Computed values

Crystal, Space group, Functional, Remark, γ_surf [J m-2]
Mg10Pd9Au2 (001) surface, I4mm, r2SCAN meta-GGA, -, 1.2
Nb3Os2CuSn3 (22-1) surface, Cc, r2SCAN meta-GGA, may be polar, 2.0